Simulation summary

At the PBEsol on r²SCAN geometries level, an excess Zn atom in non-crystalline Ta$_3$N$_5$ (charge state +2, averaged over cells) (remark: not checked against measurements; a learned potential made the glass; a lower path may be missing) shows an effective migration barrier over 10 Å, measured from the lowest site of 2.47 eV. At the HSE06 on r²SCAN geometries level, an extra Rh atom in amorphous TiO2 (charge +1, mean over cells) (remark: not checked against measurements; a learned potential made the glass) shows an effective migration barrier over 10 Å, measured from the lowest site of 2.20 eV. At the DD-PBE0 on r²SCAN geometries level, an extra Ru atom in amorphous SiOCN with 11% H (charge 0, mean over cells) (remark: not checked against measurements; the glass is a bond-switching model; a saddle is unconfirmed; an electronic state is unsure; a lower path may be missing) shows an effective migration barrier over 10 Å, measured from the lowest site of 2.39 eV. According to PBEsol on r²SCAN geometries, an excess Zn atom in non-crystalline ZrSiO$_4$ (charge state +2, averaged over cells) (remark: not checked against measurements; a learned potential made the glass) has an effective migration barrier over 10 Å, measured from the lowest site of 1.61 eV. At the r²SCAN+rVV10 on r²SCAN geometries level, an excess Co atom in non-crystalline LaAlO$_3$ (charge state +2, averaged over cells) (remark: not checked against measurements; a learned potential made the glass; a lower path may be missing) shows an effective migration barrier over 10 Å, measured from the lowest site of 2.41 eV. According to DFT-r2SCAN, an added nickel atom in amorphous SiOₓ at x = 1.75 (charge state 0, averaged over cells) (remark: not checked against measurements; the glass is a bond-switching model) has an effective migration barrier over 10 Å, measured from the lowest site of 2.48 eV. At the HSE06 on r²SCAN geometries level, an extra W atom in organosilicate glass (SiCOH) with one methyl group to each Si (charge 0, mean over cells) (remark: not checked against measurements; the glass is a bond-switching model; a saddle is unconfirmed; a lower path may be missing; an electronic state is unsure) shows an effective migration barrier over 10 Å, measured from the lowest site of 4.61 eV. At the HSE06 on r²SCAN geometries level, an excess Ag atom in non-crystalline AlN (charge state +1, averaged over cells) (remark: not checked against measurements; a learned potential made the glass; a lower path may be missing) shows an effective migration barrier over 10 Å, measured from the lowest site of 2.82 eV.